DFT results

Task: estimate the B3LYP-D4/C-PCM with 12 explicit outer waters result for the aqueous [Hf(C3H2O4)2(H2O)3] complex (pentagonal bipyramidal, singlet, ligand bound by 4 carboxyl O; ligand, in any protonation state: malonate).
Answer: mean bond length from Hf to the ligand's carboxyl O 2.136 Å, mean bond length from Hf to water 2.193 Å, number of hydrogen bonds donated to the outer waters 6 and number of hydrogen bonds accepted from the outer waters 6

Task: estimate the B3LYP-D4/C-PCM with 12 explicit outer waters result for the [Hf(C2H4NO2)(OH)4]⁻ anion in water (octahedral, singlet, ligand bound by 1 amine N and 1 carboxyl O; ligand, in any protonation state: glycinate).
Answer: mean bond length from Hf to the ligand's carboxyl O 2.221 Å, mean bond length from Hf to the ligand's amine N 2.390 Å, mean bond length from Hf to hydroxide 2.064 Å, number of hydrogen bonds donated to the outer waters 5 and number of hydrogen bonds accepted from the outer waters 9